With r2SCAN, we obtain for monoclinic Bi2Sc6SbS3 in #12 a theoretical E_g of 0.0 eV.